Relaxed structures from a DFT study of Si on Ta's site at the 1/2⟨111⟩ 71° mixed dislocation in Ta (Im-3m)

They can include metastable forms and reference structures, such as a clean host or a free molecule. Learned potentials proposed many of the starting structures, and made any amorphous part.

The defect in the dipole's cell (SiTa413), relaxed in PBEsol with the first 225 atoms held:
414
Lattice="30.8487 0 -0.4737 1.2608 27.9065 0.4453 0 0 8.5265" pbc="T T T"
Ta 30.353 10.195 -0.191
Ta 22.396 5.496 -0.124
Ta 30.56 5.538 -0.113
Ta 26.447 7.771 -0.126
Ta 18.468 7.927 -0.065
Ta 22.48 10.155 -0.084
Ta 14.782 10.532 0.032
Ta 14.874 15.332 0.028
Ta 7.152 10.682 0.148
Ta 10.999 13.112 0.087
Ta 7.092 15.407 0.147
Ta 3.541 8.005 0.234
Ta 10.897 8.396 0.165
Ta 3.28 12.8 0.208
Ta 4.018 3.467 0.433
Ta 8.194 5.916 0.442
Ta 8.321 1.388 0.553
Ta 12.544 3.618 0.685
Ta 25.112 5.465 0.83
Ta 16.938 5.655 0.817
Ta 29.119 7.811 0.797
Ta 25.105 10.104 0.831
Ta 21.11 7.844 0.857
Ta 17.312 10.373 0.935
Ta 13.34 8.198 1.018
Ta 13.573 13.009 0.996
Ta 13.613 17.757 0.997
Ta 9.647 20.142 1.04
Ta 5.534 22.376 1.026
Ta 9.606 24.735 1.019
Ta 5.402 26.893 0.951
Ta 6.077 8.172 1.098
Ta 9.707 10.812 1.052
Ta 5.829 12.969 1.112
Ta 9.69 15.467 1.05
Ta 5.74 17.719 1.105
Ta 13.751 26.983 1.077
Ta 2.086 10.318 1.183
Ta 2.459 5.63 1.303
Ta 2.677 1.157 1.415
Ta 6.875 3.611 1.431
Ta 11.108 1.388 1.567
Ta 15.388 3.482 1.689
Ta 11.217 5.923 1.664
Ta 27.736 10.117 1.745
Ta 27.831 5.48 1.782
Ta 19.676 5.563 1.765
Ta 23.771 7.785 1.788
Ta 19.88 10.25 1.843
Ta 15.867 8.04 1.885
Ta 8.526 8.387 1.937
Ta 16.119 12.861 1.906
Ta 8.203 26.988 1.936
Ta 12.26 10.707 1.957
Ta 8.401 13.1 2.016
Ta 12.291 15.434 1.957
Ta 8.356 17.796 2.011
Ta 12.322 20.127 1.968
Ta 8.263 22.433 1.974
Ta 12.353 24.729 1.994
Ta 4.626 10.489 2.079
Ta 0.728 12.636 2.148
Ta 4.515 15.278 2.082
Ta 0.925 7.888 2.187
Ta 1.184 3.33 2.306
Ta 5.258 5.752 2.266
Ta 5.515 1.293 2.397
Ta 9.711 3.66 2.478
Ta 13.907 1.295 2.568
Ta 22.396 5.496 2.718
Ta 30.56 5.538 2.73
Ta 14.147 5.773 2.69
Ta 26.447 7.771 2.716
Ta 30.353 10.195 2.651
Ta 18.468 7.927 2.778
Ta 22.48 10.155 2.758
Ta 14.782 10.532 2.874
Ta 10.998 13.112 2.929
Ta 14.874 15.332 2.871
Ta 10.988 17.809 2.925
Ta 10.982 22.448 2.926
Ta 6.848 24.683 2.892
Ta 10.978 27.022 2.926
Ta 10.897 8.396 3.007
Ta 7.152 10.682 2.99
Ta 7.092 15.407 2.989
Ta 6.974 20.103 2.959
Ta 3.541 8.005 3.076
Ta 3.28 12.8 3.051
Ta 4.018 3.467 3.275
Ta 8.194 5.916 3.284
Ta 8.321 1.388 3.396
Ta 12.544 3.618 3.527
Ta 29.119 7.81 3.639
Ta 25.112 5.465 3.672
Ta 16.938 5.655 3.659
Ta 21.11 7.844 3.699
Ta 25.105 10.104 3.673
Ta 17.312 10.373 3.777
Ta 13.573 13.009 3.838
Ta 13.613 17.757 3.839
Ta 5.402 26.893 3.793
Ta 6.078 8.172 3.94
Ta 13.341 8.199 3.86
Ta 9.707 10.812 3.894
Ta 9.69 15.466 3.893
Ta 5.74 17.719 3.947
Ta 9.647 20.142 3.882
Ta 5.534 22.376 3.869
Ta 9.606 24.735 3.861
Ta 13.751 26.983 3.919
Ta 2.086 10.318 4.026
Ta 5.829 12.969 3.954
Ta 2.459 5.63 4.145
Ta 2.677 1.157 4.257
Ta 6.875 3.611 4.273
Ta 11.108 1.388 4.409
Ta 15.388 3.482 4.531
Ta 11.216 5.923 4.506
Ta 27.831 5.48 4.624
Ta 19.676 5.563 4.607
Ta 23.771 7.785 4.63
Ta 27.736 10.117 4.587
Ta 15.867 8.04 4.727
Ta 19.88 10.25 4.685
Ta 16.119 12.861 4.748
Ta 8.527 8.387 4.779
Ta 12.26 10.707 4.799
Ta 12.291 15.434 4.799
Ta 12.322 20.127 4.81
Ta 8.263 22.433 4.816
Ta 12.353 24.729 4.836
Ta 8.203 26.988 4.778
Ta 4.626 10.489 4.921
Ta 8.401 13.1 4.858
Ta 4.515 15.278 4.924
Ta 8.356 17.796 4.853
Ta 0.925 7.888 5.029
Ta 0.728 12.636 4.99
Ta 1.184 3.33 5.148
Ta 5.258 5.752 5.108
Ta 5.515 1.293 5.239
Ta 9.711 3.66 5.32
Ta 13.907 1.295 5.41
Ta 14.147 5.773 5.532
Ta 30.353 10.195 5.493
Ta 22.396 5.496 5.561
Ta 30.56 5.538 5.572
Ta 26.447 7.771 5.558
Ta 18.468 7.927 5.62
Ta 22.48 10.155 5.601
Ta 14.782 10.532 5.716
Ta 14.874 15.332 5.713
Ta 6.848 24.683 5.734
Ta 10.897 8.396 5.849
Ta 7.152 10.682 5.833
Ta 10.999 13.113 5.771
Ta 7.092 15.407 5.831
Ta 10.988 17.809 5.767
Ta 6.974 20.103 5.801
Ta 10.982 22.448 5.768
Ta 10.978 27.022 5.768
Ta 3.541 8.005 5.918
Ta 3.28 12.8 5.893
Ta 4.018 3.467 6.117
Ta 8.194 5.916 6.127
Ta 8.321 1.388 6.238
Ta 12.544 3.618 6.369
Ta 25.112 5.465 6.514
Ta 16.938 5.655 6.501
Ta 21.11 7.843 6.541
Ta 29.119 7.811 6.482
Ta 25.105 10.104 6.515
Ta 17.312 10.373 6.619
Ta 5.402 26.893 6.635
Ta 13.341 8.198 6.702
Ta 9.707 10.812 6.736
Ta 13.573 13.009 6.68
Ta 9.69 15.467 6.735
Ta 13.613 17.757 6.681
Ta 9.647 20.142 6.724
Ta 5.534 22.376 6.711
Ta 9.606 24.735 6.703
Ta 6.077 8.172 6.782
Ta 5.829 12.969 6.796
Ta 5.74 17.719 6.789
Ta 13.751 26.983 6.761
Ta 2.086 10.318 6.868
Ta 2.459 5.63 6.987
Ta 2.677 1.157 7.099
Ta 6.875 3.611 7.115
Ta 11.108 1.388 7.251
Ta 11.217 5.923 7.347
Ta 15.388 3.482 7.373
Ta 19.676 5.563 7.45
Ta 27.736 10.117 7.43
Ta 27.831 5.48 7.467
Ta 23.771 7.785 7.473
Ta 19.88 10.25 7.527
Ta 15.867 8.04 7.57
Ta 8.527 8.387 7.621
Ta 12.26 10.707 7.641
Ta 16.119 12.861 7.591
Ta 12.291 15.434 7.642
Ta 8.203 26.988 7.62
Ta 8.401 13.1 7.7
Ta 8.356 17.796 7.695
Ta 12.322 20.127 7.653
Ta 8.263 22.433 7.659
Ta 12.353 24.729 7.678
Ta 4.626 10.49 7.763
Ta 0.728 12.636 7.832
Ta 4.515 15.278 7.767
Ta 0.925 7.888 7.871
Ta 1.184 3.33 7.99
Ta 5.258 5.752 7.95
Ta 5.515 1.293 8.081
Ta 9.712 3.66 8.162
Ta 13.907 1.295 8.252
Ta 14.147 5.772 8.374
Ta 10.988 17.809 8.61
Ta 6.974 20.103 8.643
Ta 10.982 22.448 8.611
Ta 6.848 24.683 8.577
Ta 10.978 27.022 8.611
Ta 22.348 0.919 -0.153
Ta 18.213 3.346 -0.177
Ta 30.256 14.94 -0.201
Ta 26.485 3.171 -0.1
Ta 26.399 12.46 -0.137
Ta 22.531 14.916 -0.094
Ta 30.686 1.019 -0.031
Ta 18.663 12.709 -0.028
Ta 19.138 22.251 0.09
Ta 19.359 26.751 0.208
Ta 23.536 24.314 0.278
Ta 27.768 26.503 0.375
Ta 28.035 21.996 0.5
Ta 16.732 1.163 0.712
Ta 25.181 19.652 0.734
Ta 25.115 0.88 0.845
Ta 20.992 3.242 0.793
Ta 28.996 12.509 0.768
Ta 25.097 14.835 0.823
Ta 28.936 17.23 0.759
Ta 29.242 3.228 0.867
Ta 21.226 12.581 0.882
Ta 17.433 15.193 0.937
Ta 21.31 17.364 0.878
Ta 17.613 19.98 0.97
Ta 21.942 22.12 1.041
Ta 13.695 22.417 1.035
Ta 1.244 24.456 0.96
Ta 1.712 19.903 1.146
Ta 17.879 24.564 1.091
Ta 1.961 15.113 1.177
Ta 22.177 26.621 1.206
Ta 26.426 24.272 1.328
Ta 30.578 26.619 1.372
Ta 30.876 22.163 1.498
Ta 19.557 1.028 1.699
Ta 27.683 14.827 1.74
Ta 31.463 17.423 1.674
Ta 27.889 0.925 1.833
Ta 23.741 3.18 1.768
Ta 23.807 12.49 1.794
Ta 19.983 15.044 1.845
Ta 23.848 17.252 1.775
Ta 27.546 19.536 1.795
Ta 16.211 17.658 1.911
Ta 20.214 19.858 1.86
Ta 4.066 24.587 1.928
Ta 4.322 20.022 2.043
Ta 16.412 22.35 1.985
Ta 24.874 22.069 2.062
Ta 20.704 24.423 2.068
Ta 16.544 26.885 2.066
Ta 24.985 26.519 2.215
Ta 29.238 24.297 2.342
Ta 30.255 14.945 2.641
Ta 30.004 19.748 2.641
Ta 22.352 0.922 2.692
Ta 26.486 3.176 2.743
Ta 18.212 3.347 2.665
Ta 26.401 12.458 2.707
Ta 22.532 14.912 2.746
Ta 26.384 17.147 2.709
Ta 22.743 19.706 2.704
Ta 30.689 1.023 2.812
Ta 18.663 12.71 2.814
Ta 18.778 17.528 2.81
Ta 2.569 26.76 2.82
Ta 14.981 20.068 2.896
Ta 2.798 22.283 2.929
Ta 19.148 22.251 2.93
Ta 3.155 17.592 3.044
Ta 15.105 24.669 2.963
Ta 19.364 26.748 3.05
Ta 23.546 24.285 3.11
Ta 27.777 26.518 3.236
Ta 27.882 21.997 3.316
Ta 16.735 1.161 3.554
Ta 20.992 3.239 3.638
Ta 28.996 12.509 3.61
Ta 28.933 17.233 3.602
Ta 25.188 19.607 3.599
Ta 25.114 0.875 3.69
Ta 29.242 3.228 3.711
Ta 21.226 12.579 3.724
Ta 25.097 14.833 3.669
Ta 21.314 17.367 3.717
Ta 17.435 15.194 3.779
Ta 17.62 19.977 3.811
Ta 1.241 24.45 3.801
Ta 21.939 22.112 3.891
Ta 13.694 22.417 3.877
Ta 17.882 24.566 3.933
Ta 1.96 15.113 4.02
Ta 1.701 19.906 3.986
Ta 22.19 26.611 4.04
Ta 26.384 24.223 4.164
Ta 30.575 26.616 4.216
Ta 30.855 22.162 4.336
Ta 19.559 1.02 4.542
Ta 31.462 17.423 4.513
Ta 23.743 3.175 4.611
Ta 23.806 12.49 4.636
Ta 27.683 14.827 4.584
Ta 23.843 17.237 4.62
Ta 27.88 0.912 4.674
Ta 19.981 15.04 4.686
Ta 27.553 19.533 4.665
Ta 20.212 19.861 4.701
Ta 16.211 17.656 4.752
Ta 16.407 22.349 4.826
Ta 4.067 24.587 4.77
Ta 4.32 20.023 4.883
Ta 20.702 24.419 4.915
Ta 16.542 26.887 4.907
Ta 24.825 22.032 4.979
Ta 24.99 26.488 5.064
Ta 29.23 24.296 5.186
Ta 22.352 0.91 5.534
Ta 18.215 3.344 5.507
Ta 26.4 12.458 5.548
Ta 30.256 14.941 5.483
Ta 22.739 19.676 5.54
Ta 30.023 19.738 5.481
Ta 26.487 3.171 5.585
Ta 22.531 14.914 5.59
Ta 26.373 17.158 5.554
Ta 30.685 1.02 5.653
Ta 18.664 12.71 5.656
Ta 18.775 17.525 5.652
Ta 14.976 20.066 5.738
Ta 2.568 26.759 5.662
Ta 2.797 22.283 5.77
Ta 19.113 22.25 5.764
Ta 15.104 24.67 5.806
Ta 3.157 17.591 5.885
Ta 19.363 26.748 5.892
Ta 23.523 24.257 5.965
Ta 27.761 26.49 6.074
Ta 28.031 21.979 6.159
Ta 16.734 1.161 6.395
Ta 28.936 17.224 6.438
Ta 25.114 0.869 6.529
Ta 20.993 3.238 6.48
Ta 28.995 12.51 6.453
Ta 25.096 14.835 6.511
Ta 25.197 19.708 6.495
Ta 29.242 3.228 6.551
Ta 21.226 12.581 6.566
Ta 17.433 15.193 6.621
Ta 21.312 17.364 6.563
Ta 1.243 24.449 6.645
Ta 17.606 19.976 6.653
Ta 21.838 22.1 6.709
Ta 13.694 22.417 6.719
Ta 1.713 19.902 6.828
Ta 17.873 24.568 6.776
Ta 1.961 15.112 6.862
Ta 22.198 26.589 6.889
Ta 26.335 24.12 7.02
Ta 30.577 26.612 7.057
Ta 30.879 22.158 7.183
Ta 19.557 1.021 7.379
Ta 27.681 14.83 7.426
Ta 31.468 17.419 7.357
Ta 27.882 0.911 7.515
Ta 23.741 3.175 7.452
Ta 23.806 12.491 7.479
Ta 19.98 15.041 7.528
Ta 23.841 17.263 7.457
Ta 27.608 19.498 7.486
Ta 20.183 19.847 7.541
Ta 16.209 17.656 7.594
Ta 4.067 24.587 7.612
Ta 4.322 20.022 7.725
Ta 16.407 22.35 7.673
Ta 16.541 26.887 7.75
Si 24.388 21.989 7.79
Ta 20.686 24.425 7.756
Ta 25.001 26.478 7.894
Ta 29.229 24.286 8.019
Ta 30.03 19.744 8.334
Ta 26.373 17.168 8.394
Ta 22.701 19.699 8.375
Ta 18.773 17.525 8.497
Ta 2.572 26.761 8.504
Ta 14.977 20.067 8.581
Ta 2.801 22.284 8.611
Ta 15.102 24.67 8.648
Ta 3.158 17.59 8.728

The defect in the dipole's cell (SiTa413), relaxed in PBEsol with the first 231 atoms held:
414
Lattice="30.8487 0 -0.4737 1.2608 27.9065 0.4453 0 0 8.5265" pbc="T T T"
Ta 14.874 15.332 0.028
Ta 7.152 10.682 0.148
Ta 10.999 13.112 0.087
Ta 7.092 15.407 0.147
Ta 19.155 22.257 0.098
Ta 10.897 8.396 0.165
Ta 3.28 12.8 0.208
Ta 23.549 24.294 0.231
Ta 4.018 3.467 0.433
Ta 8.194 5.916 0.442
Ta 27.9 21.998 0.473
Ta 8.321 1.388 0.553
Ta 12.544 3.618 0.685
Ta 25.194 19.517 0.75
Ta 13.573 13.009 0.996
Ta 13.613 17.757 0.997
Ta 17.624 19.985 0.979
Ta 9.647 20.142 1.04
Ta 5.534 22.376 1.026
Ta 13.698 22.417 1.038
Ta 1.227 24.447 0.955
Ta 9.606 24.735 1.019
Ta 5.402 26.893 0.951
Ta 6.077 8.172 1.098
Ta 9.707 10.812 1.052
Ta 5.829 12.969 1.112
Ta 9.69 15.467 1.05
Ta 5.74 17.719 1.105
Ta 21.946 22.139 1.067
Ta 17.883 24.565 1.094
Ta 13.751 26.983 1.077
Ta 1.963 15.114 1.179
Ta 1.703 19.909 1.154
Ta 26.382 24.253 1.28
Ta 2.677 1.157 1.415
Ta 6.875 3.611 1.431
Ta 30.835 22.162 1.491
Ta 11.108 1.388 1.567
Ta 11.217 5.923 1.664
Ta 31.465 17.425 1.678
Ta 27.564 19.526 1.82
Ta 8.526 8.387 1.937
Ta 16.213 17.662 1.913
Ta 20.225 19.872 1.871
Ta 4.061 24.584 1.924
Ta 8.203 26.988 1.936
Ta 12.26 10.707 1.957
Ta 8.401 13.1 2.016
Ta 12.291 15.434 1.957
Ta 8.356 17.796 2.011
Ta 4.319 20.026 2.043
Ta 12.322 20.127 1.968
Ta 16.417 22.349 1.992
Ta 8.263 22.433 1.974
Ta 12.353 24.729 1.994
Ta 4.626 10.489 2.079
Ta 4.515 15.278 2.082
Ta 24.877 21.99 2.094
Ta 20.705 24.43 2.068
Ta 16.543 26.885 2.065
Ta 5.258 5.752 2.266
Ta 29.218 24.302 2.327
Ta 5.515 1.293 2.397
Ta 9.711 3.66 2.478
Ta 13.907 1.295 2.568
Ta 22.75 19.713 2.738
Ta 30.013 19.743 2.659
Ta 2.568 26.757 2.815
Ta 10.998 13.112 2.929
Ta 14.874 15.332 2.871
Ta 10.988 17.809 2.925
Ta 14.983 20.069 2.899
Ta 2.786 22.284 2.927
Ta 19.155 22.257 2.94
Ta 10.982 22.448 2.926
Ta 6.848 24.683 2.892
Ta 10.978 27.022 2.926
Ta 10.897 8.396 3.007
Ta 7.152 10.682 2.99
Ta 7.092 15.407 2.989
Ta 3.157 17.596 3.046
Ta 6.974 20.103 2.959
Ta 15.106 24.668 2.965
Ta 3.28 12.8 3.051
Ta 23.549 24.294 3.073
Ta 4.018 3.467 3.275
Ta 8.194 5.916 3.284
Ta 27.9 21.998 3.315
Ta 8.321 1.388 3.396
Ta 12.544 3.618 3.527
Ta 25.193 19.517 3.592
Ta 13.573 13.009 3.838
Ta 13.613 17.757 3.839
Ta 17.624 19.985 3.821
Ta 1.227 24.447 3.798
Ta 5.402 26.893 3.793
Ta 6.078 8.172 3.94
Ta 9.707 10.812 3.894
Ta 9.69 15.466 3.893
Ta 5.74 17.719 3.947
Ta 9.647 20.142 3.882
Ta 21.946 22.139 3.909
Ta 5.534 22.376 3.869
Ta 13.698 22.417 3.88
Ta 17.883 24.565 3.937
Ta 9.606 24.735 3.861
Ta 13.751 26.983 3.919
Ta 5.829 12.969 3.954
Ta 1.963 15.114 4.021
Ta 1.703 19.909 3.996
Ta 26.382 24.253 4.122
Ta 2.677 1.157 4.257
Ta 6.875 3.611 4.273
Ta 30.835 22.162 4.333
Ta 11.108 1.388 4.409
Ta 11.216 5.923 4.506
Ta 31.465 17.425 4.52
Ta 27.564 19.526 4.662
Ta 20.225 19.872 4.714
Ta 8.527 8.387 4.779
Ta 12.26 10.707 4.799
Ta 12.291 15.434 4.799
Ta 16.213 17.662 4.755
Ta 12.322 20.127 4.81
Ta 16.417 22.349 4.834
Ta 8.263 22.433 4.816
Ta 4.061 24.584 4.767
Ta 12.353 24.729 4.836
Ta 8.203 26.988 4.778
Ta 4.626 10.489 4.921
Ta 8.401 13.1 4.858
Ta 4.515 15.278 4.924
Ta 8.356 17.796 4.853
Ta 4.319 20.026 4.885
Ta 24.877 21.99 4.937
Ta 20.705 24.43 4.911
Ta 16.543 26.885 4.907
Ta 5.258 5.752 5.108
Ta 5.515 1.293 5.239
Ta 29.218 24.302 5.169
Ta 9.711 3.66 5.32
Ta 13.907 1.295 5.41
Ta 30.013 19.743 5.501
Ta 22.75 19.713 5.581
Ta 14.874 15.332 5.713
Ta 14.984 20.069 5.741
Ta 6.848 24.683 5.734
Ta 2.568 26.757 5.657
Ta 10.897 8.396 5.849
Ta 7.152 10.682 5.833
Ta 10.999 13.113 5.771
Ta 7.092 15.407 5.831
Ta 10.988 17.809 5.767
Ta 6.974 20.103 5.801
Ta 2.786 22.284 5.769
Ta 19.155 22.257 5.782
Ta 10.982 22.448 5.768
Ta 15.106 24.668 5.807
Ta 10.978 27.022 5.768
Ta 3.28 12.8 5.893
Ta 3.157 17.596 5.889
Ta 23.549 24.295 5.915
Ta 4.018 3.467 6.117
Ta 8.194 5.916 6.127
Ta 8.321 1.388 6.238
Ta 27.899 21.998 6.158
Ta 12.544 3.618 6.369
Ta 25.194 19.517 6.434
Ta 1.227 24.447 6.64
Ta 5.402 26.893 6.635
Ta 9.707 10.812 6.736
Ta 13.573 13.009 6.68
Ta 9.69 15.467 6.735
Ta 13.613 17.757 6.681
Ta 17.624 19.985 6.663
Ta 9.647 20.142 6.724
Ta 5.534 22.376 6.711
Ta 13.698 22.417 6.722
Ta 9.606 24.735 6.703
Ta 6.077 8.172 6.782
Ta 5.829 12.969 6.796
Ta 5.74 17.719 6.789
Ta 1.703 19.909 6.838
Ta 21.946 22.139 6.751
Ta 17.883 24.565 6.779
Ta 13.751 26.983 6.761
Ta 1.963 15.114 6.864
Ta 26.382 24.253 6.964
Ta 2.677 1.157 7.099
Ta 6.875 3.611 7.115
Ta 30.835 22.162 7.175
Ta 11.108 1.388 7.251
Ta 11.217 5.923 7.347
Ta 31.465 17.425 7.362
Ta 27.564 19.526 7.504
Ta 8.527 8.387 7.621
Ta 12.26 10.707 7.641
Ta 12.291 15.434 7.642
Ta 16.213 17.662 7.598
Ta 20.225 19.872 7.555
Ta 4.061 24.584 7.609
Ta 8.203 26.988 7.62
Ta 8.401 13.1 7.7
Ta 8.356 17.796 7.695
Ta 4.319 20.026 7.727
Ta 12.322 20.127 7.653
Ta 16.417 22.349 7.676
Ta 8.263 22.433 7.659
Ta 12.353 24.729 7.678
Ta 16.543 26.885 7.75
Ta 4.626 10.49 7.763
Ta 4.515 15.278 7.767
Ta 24.877 21.99 7.778
Ta 20.705 24.43 7.752
Ta 5.258 5.752 7.95
Ta 29.218 24.303 8.01
Ta 5.515 1.293 8.081
Ta 9.712 3.66 8.162
Ta 13.907 1.295 8.252
Ta 30.014 19.743 8.343
Ta 22.751 19.713 8.422
Ta 2.568 26.757 8.5
Ta 10.988 17.809 8.61
Ta 6.974 20.103 8.643
Ta 14.983 20.069 8.584
Ta 2.786 22.284 8.612
Ta 10.982 22.448 8.611
Ta 6.848 24.683 8.577
Ta 15.106 24.668 8.65
Ta 10.978 27.022 8.611
Ta 3.157 17.596 8.731
Ta 22.346 0.934 -0.165
Ta 18.215 3.353 -0.183
Ta 30.346 10.194 -0.195
Ta 30.262 14.941 -0.199
Ta 26.487 3.176 -0.098
Ta 22.405 5.506 -0.119
Ta 30.55 5.538 -0.116
Ta 26.432 7.772 -0.123
Ta 18.47 7.93 -0.056
Ta 22.486 10.142 -0.077
Ta 26.401 12.447 -0.133
Ta 22.522 14.898 -0.085
Ta 30.69 1.022 -0.036
Ta 14.783 10.531 0.032
Ta 18.663 12.706 -0.025
Ta 3.539 8.005 0.232
Ta 19.362 26.751 0.203
Ta 27.772 26.526 0.361
Ta 16.732 1.162 0.71
Ta 25.111 0.897 0.831
Ta 20.987 3.242 0.783
Ta 25.103 5.476 0.827
Ta 16.949 5.657 0.82
Ta 29.12 7.81 0.789
Ta 25.098 10.089 0.824
Ta 28.995 12.499 0.766
Ta 25.091 14.793 0.83
Ta 28.94 17.23 0.766
Ta 29.24 3.236 0.866
Ta 21.126 7.846 0.856
Ta 17.319 10.373 0.939
Ta 21.219 12.583 0.882
Ta 17.433 15.196 0.941
Ta 21.31 17.378 0.881
Ta 13.341 8.198 1.02
Ta 2.085 10.317 1.182
Ta 22.187 26.618 1.189
Ta 2.456 5.63 1.302
Ta 30.579 26.621 1.361
Ta 19.553 1.03 1.69
Ta 15.394 3.483 1.689
Ta 27.723 10.112 1.746
Ta 27.688 14.807 1.741
Ta 27.887 0.929 1.822
Ta 23.743 3.198 1.767
Ta 27.813 5.486 1.785
Ta 19.691 5.577 1.769
Ta 23.771 7.785 1.824
Ta 19.894 10.243 1.849
Ta 23.804 12.46 1.802
Ta 19.974 15.051 1.849
Ta 23.832 17.2 1.799
Ta 15.872 8.04 1.887
Ta 16.12 12.858 1.908
Ta 0.726 12.633 2.146
Ta 0.923 7.888 2.185
Ta 24.985 26.526 2.19
Ta 1.179 3.331 2.305
Ta 30.347 10.191 2.648
Ta 30.262 14.942 2.645
Ta 22.344 0.936 2.678
Ta 26.487 3.179 2.739
Ta 18.219 3.353 2.661
Ta 22.403 5.502 2.722
Ta 30.551 5.541 2.727
Ta 14.15 5.774 2.692
Ta 26.44 7.775 2.717
Ta 26.402 12.448 2.702
Ta 26.385 17.099 2.706
Ta 30.69 1.021 2.806
Ta 18.471 7.931 2.78
Ta 22.484 10.145 2.764
Ta 18.665 12.708 2.818
Ta 22.519 14.895 2.759
Ta 18.781 17.537 2.821
Ta 14.782 10.531 2.875
Ta 19.364 26.754 3.047
Ta 3.538 8.005 3.075
Ta 27.773 26.526 3.204
Ta 16.734 1.164 3.552
Ta 20.999 3.26 3.636
Ta 29.103 7.812 3.641
Ta 28.997 12.502 3.608
Ta 28.939 17.23 3.608
Ta 25.114 0.896 3.673
Ta 29.239 3.236 3.707
Ta 25.099 5.485 3.675
Ta 16.948 5.658 3.662
Ta 21.132 7.847 3.704
Ta 25.098 10.084 3.673
Ta 21.225 12.569 3.731
Ta 25.092 14.793 3.67
Ta 21.311 17.378 3.724
Ta 17.316 10.372 3.78
Ta 17.433 15.197 3.782
Ta 13.342 8.198 3.861
Ta 2.084 10.319 4.024
Ta 22.187 26.62 4.031
Ta 2.456 5.63 4.144
Ta 30.578 26.622 4.202
Ta 19.555 1.033 4.528
Ta 15.394 3.484 4.531
Ta 23.739 3.197 4.604
Ta 27.818 5.489 4.624
Ta 19.692 5.574 4.607
Ta 27.727 10.114 4.584
Ta 23.801 12.467 4.639
Ta 27.688 14.807 4.585
Ta 23.832 17.201 4.641
Ta 27.886 0.932 4.668
Si 23.776 7.797 4.654
Ta 15.874 8.041 4.733
Ta 19.888 10.248 4.686
Ta 16.12 12.861 4.75
Ta 19.976 15.046 4.689
Ta 0.919 7.888 5.024
Ta 0.726 12.635 4.989
Ta 24.985 26.527 5.032
Ta 1.18 3.331 5.147
Ta 22.344 0.934 5.521
Ta 18.218 3.354 5.503
Ta 14.152 5.774 5.534
Ta 30.348 10.193 5.491
Ta 26.392 12.43 5.542
Ta 30.262 14.942 5.486
Ta 26.384 17.098 5.547
Ta 30.689 1.024 5.648
Ta 26.475 3.196 5.577
Ta 22.406 5.511 5.558
Ta 30.551 5.539 5.569
Ta 26.433 7.773 5.554
Ta 18.49 7.931 5.617
Ta 22.485 10.141 5.598
Ta 22.521 14.898 5.601
Ta 14.784 10.533 5.717
Ta 18.662 12.71 5.658
Ta 18.781 17.537 5.663
Ta 3.539 8.005 5.917
Ta 19.362 26.752 5.889
Ta 27.771 26.528 6.046
Ta 16.733 1.162 6.394
Ta 28.992 12.501 6.449
Ta 28.939 17.229 6.45
Ta 25.114 0.9 6.514
Ta 20.987 3.245 6.474
Ta 29.237 3.236 6.549
Ta 25.1 5.479 6.508
Ta 16.948 5.66 6.503
Ta 21.126 7.848 6.535
Ta 29.12 7.812 6.48
Ta 25.098 10.086 6.505
Ta 25.093 14.791 6.512
Ta 17.319 10.37 6.622
Ta 21.218 12.586 6.571
Ta 17.433 15.198 6.624
Ta 21.311 17.377 6.566
Ta 13.344 8.199 6.703
Ta 2.086 10.317 6.866
Ta 22.186 26.619 6.873
Ta 2.457 5.63 6.985
Ta 30.576 26.624 7.044
Ta 19.554 1.031 7.374
Ta 23.737 3.199 7.441
Ta 15.394 3.483 7.373
Ta 19.695 5.572 7.446
Ta 27.72 10.109 7.423
Ta 27.689 14.811 7.424
Ta 27.888 0.928 7.506
Ta 27.813 5.492 7.462
Ta 23.773 7.784 7.457
Ta 19.894 10.246 7.524
Ta 23.799 12.46 7.478
Ta 19.975 15.046 7.534
Ta 23.833 17.201 7.484
Ta 15.871 8.041 7.571
Ta 16.121 12.859 7.593
Ta 0.725 12.633 7.831
Ta 0.92 7.887 7.869
Ta 24.985 26.526 7.874
Ta 1.18 3.331 7.989
Ta 14.15 5.773 8.376
Ta 26.386 17.098 8.39
Ta 18.78 17.538 8.505
